DFT (r2SCAN) run on cubic scandium nitride (ScN) (No. 225), under [110] uniaxial tensile stress (remark: past the first instability in r2SCAN) finished: effective elastic modulus of the slowest sound wave at tensile strain ε = 7.5% = 76.2 GPa, effective elastic modulus of the slowest sound wave at tensile strain ε = 10% = 54.5 GPa, effective elastic modulus of the slowest sound wave at tensile strain ε = 15% = 17.7 GPa, effective elastic modulus of the slowest sound wave at tensile strain ε = 22.5% = -21.5 GPa
hybrid DFT (HSE06) run on bixbyite In2O3 (Ia-3), Ga on In's site next to Mo on In's site, charge +1, spin 1, on the In site with 6 O at a mean 2.18 Å and the In site with 6 O at a mean 2.19 Å, about C1 symmetry, nucleus: In with 6 O at 2.11 to 2.28 Å, 3.38 Å from the atom with the most spin finished: CQ(¹¹⁵In) = -93.6 MHz, asymmetry of the EFG tensor = 0.82, net spin within the atom's Voronoi cell = 0.006 electrons, site-projected net spin of s character (PAW sphere) = 0.005 electrons, net p-electron spin within the atom's projector augmented-wave sphere = 0.002 electrons
LAK on r2SCAN geometries run on amorphous oxide of In and Zn in the atomic ratio 2:1, metal atom (of those within 4 Å) whose 1s level changes most at interstitial H (charge +1) (remark: such values missed their lab check; a learned potential made the glass; some sites aren't minima in HSE06; some sites include a lasting rearrangement of the glass) finished: absolute ⁶⁷Zn C_Q (mean of 14 sites where that metal is Zn) = 26.7 MHz, lowest absolute value of C_Q(⁶⁷Zn) across 14 Zn-occupied sites = 12.0 MHz, maximum magnitude of the ⁶⁷Zn quadrupolar coupling constant C_Q over 14 sites where that atom is Zn = 49.6 MHz, standard deviation (1σ) of the magnitude of the ⁶⁷Zn quadrupolar coupling constant C_Q over 14 Zn sites = 10.5 MHz, magnitude of the ⁶⁷Zn quadrupole coupling constant C_Q (e²qQ/h), mean of 9 sites bonded to 4 O = 26.8 MHz, magnitude of the ⁶⁷Zn quadrupole coupling constant C_Q (e²qQ/h), mean of 4 sites bonded to 5 O = 20.8 MHz
hybrid DFT (HSE06) run on monoclinic zirconia, pair made of La substituting for Zr and Sc substituting for Zr, charge -1, spin 1/2, about C1 symmetry, nucleus: Zr with 7 O at 2.06 to 2.23 Å, 3.11 Å from the atom with the most spin (remark: this charge is never the stable one) finished: quadrupole interaction constant eQV_zz/h for zirconium-91 = -19.6 MHz, asymmetry of the EFG tensor = 0.62, net spin within the atom's Voronoi cell = -0.006 electrons, site-projected net spin of s character (PAW sphere) = -0.001 electrons, d-orbital spin population in the atom's PAW sphere = -0.004 electrons
DFT (r2SCAN) run on H (interstitial) at the commensurate heterointerface of Al3Sc(111) with the N-terminated (000-1) surface of wurtzite AlN, most stable site, solute coverage 1 atom per 1.16 nm², 4:13 coincidence cell, 13.9° rotation, AlN strained 3.2% and 3.2% (remark: an idealized interface, with no sites tried inside the AlN) finished: closest H-Al separation at the solute atom = 1.92 angstrom, closest H-N separation at the solute atom = 2.64 angstrom, Bader charge of solute H = -0.94 e, Voronoi volume VV of solute H = 11.1 Å3
optB88-vdW//rev-vdW-DF2 run on HCOOH* → HCOO* + H* on Mo(110) precovered with 10.7 CO/nm², cell cross-section 1.12 nm^2 (remark: not checked against measurements) finished: energy change of the surface reaction, each species adsorbed on its own = -0.89 eV
rev-vdW-DF2 run on CH3CHC adsorbed on Al/Cu-terminated η2-CuAl(001) (axes b < c < a) finished: q_Bader(ads) = -1.33 e, work-function difference between the surface with and without the adsorbate, one adsorbate per 1.23 nm² = 0.03 eV, largest harmonic frequency of the adsorbed species = 2989 cm⁻¹
r2SCAN+rVV10 with HSE06 band edges run on triclinic ordered GeSe0.25S0.75 (No. 2), I substituting for Se, chemically ordered alloy, elemental reservoirs (Δμi = 0 for all species) (remark: not checked against measurements) finished: defect formation energy at mid-gap = 1.09 eV, lowest-formation-energy charge state at midgap = 1 e